Formula; Space group; Case; Theory; Result
Y9In3N2; P-3m1; -; r²SCAN, with independent particles; "film's extinction coefficient k at 193 nm 1.84; film's refractive index n at 193 nm 1.08"
Tb4Zn3Al; Pmmm; -; r²SCAN; "density 7.80 g/cm³; energy above competing phases 7 meV/atom; states at Fermi level 0.86 per eV per atom"
Cs4BaV6O18; R3c; -; r²SCAN+U; volume 19.4 Å³ per atom
HfZr2C3; P-3m1; -; r²SCAN; "phonon-limited resistivity at 300 K along the best direction in r2SCAN 16.13 μΩ cm; ratio of the highest to the lowest resistivity by direction in r2SCAN 1.01; phonon-limited resistivity at 77 K by Ziman's formula in r2SCAN 0.93 μΩ cm; rise of the phonon-limited resistivity with temperature at 300 K in r2SCAN 0.507 % per K; Drude lifetime of the electrons at 300 K in r2SCAN 26.6 fs; plasma energy in r2SCAN 3.37 eV"
Ba4Au3Ga; Pmm2; -; Eliashberg theory (on r²SCAN's linear response, with PBEsol's spin-orbit correction); "Sommerfeld coefficient γ in r2SCAN, with any correction for spin-orbit coupling 16.13 mJ/(mol K²); superconducting temperature by anisotropic Eliashberg theory in r2SCAN, with any correction for spin-orbit coupling 0.2 K; electron-phonon coupling λ 0.43; superconducting temperature by isotropic Eliashberg theory in r2SCAN, with any correction for spin-orbit coupling 0.2 K; London penetration depth without defects in r2SCAN, with any correction for spin-orbit coupling 84 nm; coherence length without defects in r2SCAN, with any correction for spin-orbit coupling 1989 nm"
Sr3AlO4F; I4/mcm; temperature: 300; PET-OMAD, anharmonic (SCPH), static frequency at 300 K, on a structure that the potential relaxed and DFT didn't; static frequency of the lowest optical mode at Γ at 300 K by SCPH in a learned potential 71 cm⁻¹
LiFeSiO4; Pna21; -; HSE; calculated band gap 4.41 eV
Mg2GaPN4; Pmn21; -; r²SCAN; static dielectric constant 8.7